Simulation summary

Formula; Case; Theory; Remark; Shortest Hf-O bond distance [Å]; Longest Hf–O bond length [Å]; Hf–O bond length to the adsorbate [Å]
clean monoclinic HfO₂(1̄11) surface; "surface Hf atom (bonded to 6 O, and to O of the adsorbate; 1.4 Å below the adsorbate-free surface's top heavy atom; one of 3 alike) beside intact adsorbed dicobalt hexacarbonyl tert-butylacetylene, coverage 0.76 per nm²"; r2SCAN+rVV10; at best metastable, as a reacted form is lower; 2.07; 2.14; 2.42